When the reaction NH3* + F* → NH2* + HF* on Mo/Si-terminated tetragonal MoSi2(110) is calculated with harmonic transition-state theory on optB88-vdW//rev-vdW-DF2 (remark: the same calculation in rev-vdW-DF2 missed its lab check on barriers), the log10 k_fwd (s⁻¹ per site, unit coverages) at 200 °C is -1.2, the log10 k_fwd (s⁻¹ per site, unit coverages) at 300 °C is 1.1, the log10 k_fwd (s⁻¹ per site, unit coverages) at 400 °C is 2.7 and the 300 °C reverse rate constant per site at unit coverages, log10(k/s⁻¹) is 10.3. We ran harmonic transition-state theory on RPBE//rev-vdW-DF2 on the reaction CoCp2* → Co(Cp)* + (Cp)* on Co/Si-terminated CoSi(100) precovered with 5.1 CH3 per nm² (slab area 1.56 × 10⁻¹⁴ cm² per cell) (remark: a lower path may have been missed; DFT didn't follow the whole path; may be too fast, as any rise to the separated fragments isn't counted; the reactant is unbound in this method, so this means little) and found that its log₁₀ of the forward rate constant kf (s⁻¹) at 200 °C is -11.0, its log₁₀ of the forward rate constant kf (s⁻¹) at 300 °C is -6.7 and its log₁₀ of the forward rate constant kf (s⁻¹) at 400 °C is -3.7. When the reaction Al(CH3)3F* → Al(CH3)2F* + CH3* on Mo(321) is calculated with harmonic transition-state theory on optB88-vdW//rev-vdW-DF2 (remark: the same calculation in rev-vdW-DF2 missed its lab check on barriers; a bond is so stretched that an adsorbate may be little more than its pieces), the log₁₀ of the forward rate constant kf (s⁻¹) at 200 °C is 12.7, the log₁₀ of the forward rate constant kf (s⁻¹) at 300 °C is 12.8 and the log₁₀ of the forward rate constant kf (s⁻¹) at 400 °C is 12.8. We ran harmonic transition-state theory on rev-vdW-DF2 on the decomposition of chemisorbed or physisorbed NH2 to surface-bound NH and H on Al/Ru-terminated RuAl(110) (remark: this method missed its lab check on barriers) and found that its log₁₀ of the forward rate constant kf (s⁻¹) at 200 °C is 7.2, its log₁₀ of the forward rate constant kf (s⁻¹) at 300 °C is 8.3, its log₁₀ of the forward rate constant kf (s⁻¹) at 400 °C is 9.0 and its 300 °C reverse rate constant per site at unit coverages, log10(k/s⁻¹) is 2.1. When SiClI2* → SiI2* + Cl* on the Si-terminated Mo5Si3(110) surface is calculated with harmonic transition-state theory on rev-vdW-DF2 (remark: this method missed its lab check on barriers), the log₁₀ of the forward rate constant kf (s⁻¹) at 200 °C is 6.5, the log₁₀ of the forward rate constant kf (s⁻¹) at 300 °C is 7.6, the log₁₀ of the forward rate constant kf (s⁻¹) at 400 °C is 8.3 and the 300 °C reverse rate constant per site at unit coverages, log10(k/s⁻¹) is 1.7. We ran harmonic transition-state theory on RPBE//rev-vdW-DF2 on the elementary step *CH + *O → *C + *OH over Ir(100) and found that its log10 k_fwd (s⁻¹ per site, unit coverages) at 200 °C is -2.4, its log10 k_fwd (s⁻¹ per site, unit coverages) at 300 °C is 0.3, its log10 k_fwd (s⁻¹ per site, unit coverages) at 400 °C is 2.1 and its 300 °C reverse rate constant per site at unit coverages, log10(k/s⁻¹) is 0.9. When the reaction CH3C(CH)N* → CH3CN* + CH* on Ni/Si-terminated NiSi(010) (axes b < a < c) is calculated with harmonic transition-state theory on optB88-vdW//rev-vdW-DF2 (remark: the same calculation in rev-vdW-DF2 missed its lab check on barriers; the barrier may be too low, as DFT didn't follow the whole path), the log₁₀ of the forward rate constant kf (s⁻¹) at 200 °C is -0.2, the log₁₀ of the forward rate constant kf (s⁻¹) at 300 °C is 2.1, the log₁₀ of the forward rate constant kf (s⁻¹) at 400 °C is 3.8 and the 300 °C reverse rate constant per site at unit coverages, log10(k/s⁻¹) is 1.0. We ran harmonic transition-state theory on r2SCAN+rVV10//rev-vdW-DF2 on the aluminum–Cl bond-breaking step Al(N(CH3)2)Cl* → Al(N(CH3)2)* + Cl* on the Al-terminated D023 ZrAl3(110) slab (remark: the same calculation in rev-vdW-DF2 missed its lab check on barriers) and found that its log₁₀ of the forward rate constant kf (s⁻¹) at 200 °C is 5.3, its log₁₀ of the forward rate constant kf (s⁻¹) at 300 °C is 6.6, its log₁₀ of the forward rate constant kf (s⁻¹) at 400 °C is 7.5 and its 300 °C reverse rate constant per site at unit coverages, log10(k/s⁻¹) is 10.5. We ran harmonic transition-state theory on RPBE//rev-vdW-DF2 on the decomposition of adsorbed SiFCH3 to adsorbed SiCH3 and adsorbed F on silicon-terminated HfSi(210) (indexed with b < c < a) and found that its log₁₀ of the forward rate constant kf (s⁻¹) at 200 °C is 11.7, its log₁₀ of the forward rate constant kf (s⁻¹) at 300 °C is 11.9, its log₁₀ of the forward rate constant kf (s⁻¹) at 400 °C is 12.1 and its 300 °C reverse rate constant per site at unit coverages, log10(k/s⁻¹) is 11.3. When the reaction Rh(cyclo[C(CH2)CHCHCHCH])(chd)* → Rh(chd)* + cyclo[C(CH2)CHCHCHCH]* on Rh(111) (chd: 1,3-cyclohexadiene) is calculated with harmonic transition-state theory on RPBE//rev-vdW-DF2 (remark: an adsorbate's ring lies on the surface, and has nearly left its metal; no saddle, as the path falls straight to the products), the log₁₀ of the forward rate constant kf (s⁻¹) at 200 °C is 11.0, the log₁₀ of the forward rate constant kf (s⁻¹) at 300 °C is 11.3 and the log₁₀ of the forward rate constant kf (s⁻¹) at 400 °C is 11.6. When the decomposition of chemisorbed or physisorbed CH3C(CH2)NCCHN to surface-bound CH3C(CH)NCCHN and H on Co/Si-terminated CoSi2(110) is calculated with harmonic transition-state theory on rev-vdW-DF2 (remark: this method missed its lab check on barriers), the log₁₀ of the forward rate constant kf (s⁻¹) at 200 °C is 10.7, the log₁₀ of the forward rate constant kf (s⁻¹) at 300 °C is 11.2, the log₁₀ of the forward rate constant kf (s⁻¹) at 400 °C is 11.5 and the 300 °C reverse rate constant per site at unit coverages, log10(k/s⁻¹) is 9.8. When the reaction SiH2Br2* → SiHBr2* + H* on Si-terminated ZrSi2(021) (axes c < a < b) is calculated with harmonic transition-state theory on optB88-vdW//rev-vdW-DF2 (remark: the same calculation in rev-vdW-DF2 missed its lab check on barriers), the log₁₀ of the forward rate constant kf (s⁻¹) at 200 °C is 11.7, the log₁₀ of the forward rate constant kf (s⁻¹) at 300 °C is 11.9, the log₁₀ of the forward rate constant kf (s⁻¹) at 400 °C is 12.1, the 300 °C reverse rate constant per site at unit coverages, log10(k/s⁻¹) is 1.8 and the log₁₀ of the surface reaction probability per collision from the gas phase at 300 °C is -0.3.